First-principles data

Crystal, Symmetry, Method, Result
TlLa2IO8, C2/m, r²SCAN with spin–orbit coupling, valence spin splitting 0.00 meV; valence spin splitting coefficient α 0.00 eV Å; conduction spin splitting 0.00 meV; conduction spin splitting coefficient α 0.00 eV Å
CsLaGeSe4, "P21, no. 4", r²SCAN with spin–orbit coupling, valence spin splitting 14 meV; valence spin splitting coefficient α 0.20 eV Å; conduction spin splitting 0.00 meV
Cs2TiH4F10, "P21/c, no. 14", r²SCAN with spin–orbit coupling, valence spin splitting 0.00 meV; valence spin splitting coefficient α 0.00 eV Å; conduction spin splitting 0.00 meV; conduction spin splitting coefficient α 0.00 eV Å
Ba6OSe3S2, "C2/m, no. 12", r²SCAN with spin–orbit coupling, valence spin splitting 0.00 meV; valence spin splitting coefficient α 0.00 eV Å; conduction spin splitting 0.00 meV; conduction spin splitting coefficient α 0.00 eV Å
KLiThBr6, "P-31c, no. 163", r²SCAN with spin–orbit coupling, valence spin splitting 0.00 meV; valence spin splitting coefficient α 0.00 eV Å; conduction spin splitting 0.00 meV; conduction spin splitting coefficient α 0.00 eV Å
ZrTe6Cl6, "Pbcm, no. 57", r²SCAN with spin–orbit coupling, valence spin splitting 0.00 meV; valence spin splitting coefficient α 0.00 eV Å; conduction spin splitting 0.00 meV; conduction spin splitting coefficient α 0.00 eV Å
C33H20, "I-4, no. 82", r²SCAN with spin–orbit coupling, valence spin splitting 0.00 meV; conduction spin splitting 0.00 meV
C5H4MgN2O5, P21, r²SCAN with spin–orbit coupling, valence spin splitting 0.00 meV; conduction spin splitting 0.00 meV
RbK2Au3As2, "R-3m, no. 166", r²SCAN with spin–orbit coupling, valence spin splitting 0.00 meV; valence spin splitting coefficient α 0.00 eV Å; conduction spin splitting 0.00 meV; conduction spin splitting coefficient α 0.00 eV Å
Bi2Se4Cl7, P-1, r²SCAN with spin–orbit coupling, valence spin splitting 0.00 meV; valence spin splitting coefficient α 0.00 eV Å; conduction spin splitting 0.00 meV; conduction spin splitting coefficient α 0.00 eV Å
MgAl2O4, R3m, r²SCAN with spin–orbit coupling, valence spin splitting 0.00 meV; conduction spin splitting 0.00 meV
RbI2Br, "Cm, no. 8", r²SCAN with spin–orbit coupling, valence spin splitting 1 meV; conduction spin splitting 13 meV